Simulation summary

diamond (C), substitutional Te (TeC); DD-RSH-CAM; (2+/+) charge transition level above the VBM: 3.32 eV; (2+/+) charge transition level below the CBM: 2.23 eV
4H-SiC (#186), substitutional Au impurity at the Si site (AuSi), h configuration on the Si sublattice, M(q = +1) = 2 μ_B, M(q = 0) = 3 μ_B; hybrid DFT (HSE06); (+/0) charge transition level above the VBM: 0.49 eV; (+/0) charge transition level below the CBM: 2.65 eV